Calculated properties

r2SCAN+rVV10 predicts that Cs2PuI6 (cesium plutonium iodide) in Fm-3m, cubic has a magnitude of ms(Pu) with SOC of 4.10 μB.
DFT (r2SCAN) gives Ac3Os2O10 (actinium osmium oxide) in C2/m, monoclinic a magnitude of ms(Os) with SOC of 0.50 μB.
r2SCAN+rVV10 gives AgPb5Br12 in C2/m a magnitude of ms(Ag) with SOC of 0.31 μB.
r2SCAN+rVV10 predicts that CuC10N2H6I4Br2 in P-1 has a magnitude of ms(Cu) with SOC of 0.53 μB and a total spin magnetization with SOC of 0.99 μB per formula unit.
r2SCAN+rVV10 predicts that the Eu-Cu-Bi compound EuCuBi in P63/mmc, hexagonal has a magnitude of ms(Eu) with SOC of 6.86 μB and a total spin magnetization with SOC of 7.01 μB per formula unit.
DFT (r2SCAN) gives the Ta-V-Rh compound Ta2VRh5 in Pbam, orthorhombic a magnitude of ms(V) with SOC of 1.37 μB.
DFT (r2SCAN) predicts that BiTiRuO6 (bismuth titanium ruthenium oxide) in P312, trigonal has a magnitude of ms(Ru) with SOC of 1.52 μB.
r2SCAN+rVV10 gives CeEuAgTe3 (cerium europium silver telluride) in Cmcm, orthorhombic a magnitude of ms(Ce) with SOC of 1.04 μB, a magnitude of ms(Eu) with SOC of 6.87 μB and a total spin magnetization with SOC of 7.97 μB per formula unit.
DFT (r2SCAN) gives PuIrH3 (plutonium iridium hydride) in P-1, triclinic a magnitude of ms(Pu) with SOC of 4.20 μB and a total spin magnetization with SOC of 4.85 μB per formula unit.
DFT (r2SCAN) predicts that TlCoNbSe3 in P21/m has a magnitude of ms(Co) with SOC of 1.66 μB and a magnitude of ms(Nb) with SOC of 0.46 μB.
r2SCAN+rVV10 gives CsCe2US8 (cesium cerium uranium sulfide) in P-1, triclinic a magnitude of ms(U) with SOC of 1.02 μB.
r2SCAN+rVV10 gives NaTlPu2Cl8 (sodium thallium plutonium chloride) in P2/m, monoclinic a magnitude of ms(Pu) with SOC of 4.51 μB.